Computed values

When substitutional vanadium on the silicon site adjacent to a carbon vacancy in 4H-SiC (4H polytype, charge -2, spin 1/2, on the hexagonal site of C and the quasi-cubic site of Si, about Cs symmetry, nucleus: Si with 4 C at 1.85 to 1.90 Å, 2.99 Å from the atom with the most spin, mean of 2 alike) is calculated with DFT-HSE06 (remark: the isotropic part lacks core polarization), the isotropic part of the ²⁹Si hyperfine tensor is -21.2 MHz and the ²⁹Si anisotropic hyperfine parameter b (with A∥ = a + 2b) is -0.92 MHz.